Computed values

According to r2SCAN+rVV10, a free-standing (-111) film of 6 cation layers cut from monoclinic (P21/c) Hf0.5Zr0.5O2 (Hf and Zr in alternate planes, bare, doped with 2 N for O and 1 O vacancy per 44 Å² cell, dopants in the outermost cation layer) (remark: not checked against measurements; the k-mesh can miss a band edge) has an ionisation energy at the face closer to the dopants of 5.87 eV, an E_vac − E_VBM at the far surface of 6.80 eV, a dopant-side electron affinity of 2.04 eV, an electron affinity of the far surface of 2.97 eV and a calculated E_gap (counting any surface states) of 3.83 eV.

According to one-shot HSE06 on r2SCAN+rVV10 orbitals and geometries, a free-standing (-101) film of 8 cation layers cut from monoclinic (P21/c) ZrO2 (with 1 H2O taken up on each face per 35 Å² cell) (remark: this method missed its lab check; sensitive to the arrangement of H; the k-mesh can miss a band edge) has an E_vac − E_VBM(bulk) averaged over both surfaces of 7.72 eV.

At the r2SCAN+rVV10 level, an unsupported 8-cation-layer (101) slab cleaved from ferroelectric o-HfO2 (Pca21) (c-axis polarization, 1 H2O added to each side of the slab, in-plane cell area 36 Å²) (remark: the same calculation in HSE06 missed its lab check; it may have no barrier to the lower form; sensitive to the arrangement of H; only metastable; the k-mesh can miss a band edge) shows an ionisation potential from the bulk valence band maximum at the positively polarised face of 5.88 eV and a bulk-referenced ionization potential of the negatively polarized surface of 8.14 eV.